Task: estimate the DFT-r2SCAN result for Al4Cr2Zr in I4/mmm, no. 139.
Answer: ωp 1.00 eV, r.m.s. Fermi speed 1.98 ×10⁵ m/s, bulk resistivity × electron mean free path 104 ×10⁻¹⁶ Ω m², ħω_p,min 0.75 eV, maximum plasma energy ħω_p 1.11 eV and ρλ product along the best axis 89.8 ×10⁻¹⁶ Ω m²

Q: What does DFT-r2SCAN give for Zn11AuY in C2/m, no. 12?
A: The Y 4d contribution to N(EF) in states per eV per Y atom is 0.82, the Au 5d contribution to N(EF) in states per eV per Au atom is 0.065 and the Zn 3d contribution to N(EF) in states per eV per Zn atom is 0.007.

Q: What does DFT-HSE06 give for C9H10ClNO3 in Cc?
A: The calculated band-gap energy is 5.0 eV.

Task: estimate the r²SCAN+rVV10 shifted to the HSE06 gap result for C7H12AlBCl6N2 in P21.
Answer: refractive index for 589 nm light polarised parallel to the b-axis 1.68, RI at 589 nm (31° from the c axis) 1.74 and refractive index n at 36° from [100] (λ = 589 nm) 1.78